{"formula": "Ba3Fe2RuO9", "sg": "P-3m1", "xc": "r²SCAN+U", "DOS at the Fermi level [per eV per atom]": 0.44}
{"formula": "C16H19NO3S", "sg": "P1", "xc": "r²SCAN+rVV10 shifted to the HSE06 gap", "direct-transition absorption onset at α = 1 × 10⁴ cm⁻¹ [eV]": 3.51, "calculated onset–gap separation (E_onset − E_gap) [eV]": 0.06, "direct-transition absorption onset at α = 10 × 10⁴ cm⁻¹ [eV]": 3.51, "linear absorption coefficient (direct transitions, 589 nm) [per μm]": 0.00, "ideal PCE at 0.5 μm absorber thickness (direct transitions only) [%]": 1.2}
{"formula": "SnP2O6", "sg": "C2/c", "xc": "DFT (r2SCAN)", "mean Bader atomic volume of tin [Å³]": 22.2, "mean Bader atomic volume of phosphorus [Å³]": 2.9, "mean Bader atomic volume of oxygen [Å³]": 17.6}
{"formula": "LuFe4Cm3O12", "sg": "Pm", "xc": "r²SCAN+U", "hull distance [meV atom⁻¹]": 9, "ρ [g/cm3]": 9.50, "net magnetic moment [μB per formula unit]": 7, "formation energy with SOC [eV atom⁻¹]": -2.729}